{"formula": "zinc-blende SiGe", "sg": "F-43m", "case": "Ni on Si's site, an ordered alloy, charge +1, spin 1/2, about C3v symmetry, nucleus: Ge with 4 Si at 2.40 Å, 6.04 Å from the atom with the most spin, mean of 3 alike", "xc": "HSE", "remark": "sensitive to the k-mesh; the isotropic part lacks core polarization", "principal ⁷³Ge hyperfine value (smallest in size) [MHz]": -4.08, "principal ⁷³Ge hyperfine value (middle in size) [MHz]": -4.32, "principal ⁷³Ge hyperfine value (largest in size) [MHz]": -8.85}
{"formula": "reaction ZrBr* + H* → Zr* + HBr* on Si-terminated ZrSi2(021) (axes c < a < b)", "xc": "optB88-vdW//rev-vdW-DF2", "remark": "the same calculation in rev-vdW-DF2 missed its lab check; the path's real top is probably higher; probably too high; only an estimate, as no saddle converged; the top lies below the separated reactants or products", "activation barrier from the separately adsorbed reactants [eV]": 2.58}
{"formula": "rutile TiO2 with 2 Al_Ti and 1 V_O per 8-f.u. cell", "case": "lowest arrangement found, (110) film strained 50% of the way to the lattice of IrO2, space group Cm, the ideal rutile cell's axes a ≤ b", "xc": "GGA-PBEsol", "remark": "not checked against measurements; the film keeps a shear from its dopants' order", "lattice constant a [Å]": 4.500, "lattice constant b [Å]": 4.500, "lattice constant c [Å]": 3.052}
{"formula": "ScF3 (100) facet at its site of sixfold coordination", "case": "ligand transfer F* + SiCl2(CH3)2 → Cl* + SiFCl(CH3)2, which hands Cl to a top Sc atom (originally bonded to 6 F), 1.62 nm² cell", "xc": "r2SCAN+rVV10", "remark": "this method missed its lab check on barriers; a lower path may exist; a more strongly bound state lies off this path; other bonds change too; the barrier may be largely the molecule's release from another site; the saddle covers only part of the step", "overall barrier (largest rise from any state to a later one, desorption included) [eV]": 1.03}
{"formula": "an N vacancy near the interface of Si3N4 on Si(111)", "case": "1.2 Å into the amorphous Si3N4 from interface 1, at a site bonded to 3 Si", "xc": "TASK", "remark": "one site in one model; one charge is only metastable; the defect moves or rebonds away from this site; the same calculation in HSE06 missed its lab check", "transition level above valence band of Si (+1/0) [eV]": 1.41}
{"formula": "anion-doped polar o-Hf0.5Zr0.5O2 with 3.12% of the anion sites occupied by N and 1.56% of the O sites vacant as charge compensation", "case": "clamped to the polar phase's (111) plane at -2% biaxial strain, in its own lowest orientation, one quasi-random Hf16Zr16O61N2 cell", "xc": "r²SCAN", "remark": "not checked against measurements", "computed band gap (counting any defect levels) [eV]": 3.74}
{"formula": "the reaction C2H5* + O* → CH3CH* + OH* on Ir(100)", "xc": "RPBE//rev-vdW-DF2", "activation barrier from the separately adsorbed reactants [eV]": 0.73}
{"formula": "diffusion of the Mo self-interstitial along the (103)[010] symmetric tilt grain boundary in C11b MoSi2", "xc": "RPBE", "remark": "not checked against measurements", "migration barrier (along [010]) [eV]": 1.51, "migration barrier (along [-301]) [eV]": 3.23, "migration barrier in the easiest direction minus the bulk's [eV]": 0.25, "migration barrier in the easiest direction minus the bulk's, plus the segregation energy [eV]": -1.87}
{"formula": "amorphous Ga-Zn oxide (Ga:Zn = 2:1)", "case": "Ga atom (neighbours O at 1.84, 1.90 and 1.91 Å; H at 1.62 Å; nearest metal Ga at 2.86 Å; 1.62 Å from the defect) at an O vacancy holding one H (charge 0; as H on metal; the missing O was bonded to 2 Ga and 1 Zn; nearest metals Ga at 1.7 Å, Ga at 1.9 Å, Zn at 2.0 Å, Zn at 3.1 Å and Ga at 3.3 Å)", "xc": "HSE06 on r2SCAN geometries", "remark": "not checked against measurements; a learned potential made the glass; it may ionize in a larger cell; this method's Ga and In couplings were 30 to 70% too small in two measured radicals; the isotropic part lacks core polarization; this form is never the stable one in HSE06", "isotropic ⁶⁹Ga hyperfine coupling [MHz]": -96.0, "principal ⁶⁹Ga hyperfine value (smallest in size) [MHz]": -77.0, "principal ⁶⁹Ga hyperfine value (middle in size) [MHz]": -105, "principal ⁶⁹Ga hyperfine value (largest in size) [MHz]": -107}
{"formula": "planar-constrained layered-hexagonal Al0.67Sc0.33N:P (P on 2.08% of anion sites)", "case": "stress-free, one quasi-random Al32Sc16PN47 cell", "xc": "r²SCAN", "remark": "not checked against measurements", "lattice constant a [Å]": 3.441, "lattice constant c [Å]": 4.345}
{"formula": "alpha-Al2O3", "sg": "R-3c", "case": "interstitial Fe, charge +3, 1 unpaired electron, no free-carrier scattering, 1e20 defects/cm³, averaged over directions", "xc": "PBEsol (partly with r2SCAN force constants) + T-matrix and Boltzmann transport", "remark": "the same calculation in r2SCAN missed its lab check on dopants that give free carriers; the defect's scattering is probably a little low; leaves out scattering by the defect's spin or reorientation; sensitive to a small gap between the defect's levels", "lattice thermal conductivity at 200 K [W/(m K)]": 42.5, "lattice thermal conductivity at 400 K [W/(m K)]": 19.8, "lattice thermal conductivity at 600 K [W/(m K)]": 13.6}
{"formula": "amorphous Ga2O3", "case": "Ga atom (bonded to 4 O at 1.80 to 1.86 Å), defect-free, quenched sample 5", "xc": "r²SCAN", "remark": "such values missed their lab check; a learned potential made the glass", "quadrupole coupling C_Q of ⁷¹Ga [MHz]": 12.9, "field-gradient asymmetry η": 0.74}